Simulation summary

Compound	System	Functional	Solute-to-nearest-Si distance for the Ag solute [angstrom]	Solute-to-nearest-Mo distance for the Ag solute [angstrom]	Silver solute atomic volume from Voronoi analysis [Å³]
Mo-site Ag at the symmetric tilt grain boundary with (112) boundary plane and [1-10] tilt axis in C11b MoSi2	most stable site, one solute atom per 0.82 nm²	DFT (r2SCAN)	2.59	3.36	17.1